Simulation summary

According to MACE-MPA-0 (machine-learned potential), CeCo₂P₂ [I4/mmm] has a highest phonon frequency at q = 0 for the cell used in the calculation of 308.2 cm-1. According to r²SCAN, Cs₂ZrBr₅I [I4mm] (+0.8% biaxial strain in the (100) plane) has a strain energy of 0.325 meV atom⁻¹ and a mean in-plane stress (negative in compression) of 0.165 GPa. At the optB86b-vdW level, VMnAl₂ [F4̄3m] (-1% uniaxial strain along [110]) shows a volume per atom of 13 Å³ per atom. At the r²SCAN level, Sr₂N₂Cl [C2/c] (-1% biaxial strain in the (001) plane) shows a min. optical phonon freq. at Γ (imag. as negative) of 81.36 cm-1. At the GGA-PBEsol level, Mn2FeAl [P4/mmm] shows a density ρ of 6.921 g/cm^3, an average nearest-neighbor distance of 2.474 angstrom, a lattice constant a of 3.884 angstrom, a lattice parameter c of 3.065 angstrom and a mean bond length between the Al site and its 12 nearest neighbours of 2.565 angstrom. At the MACE-MPA-0 (machine-learned potential) level, NbMo₅Ir₂ [P4̄m2] shows a min. optical phonon freq. at Γ (imag. as negative) of 57.23 cm-1. According to GGA-PBEsol, WV2Cr [P4mm] has a DOS within ~0.4 eV of EF of 0.924 states/eV per atom and a highest phonon frequency at q = 0 for the cell used in the calculation of 332.6 cm-1. According to PET-OMat-S (machine-learned potential), CaCuGe [P4/nmm] has a ΔEf of -0.4 eV/atom.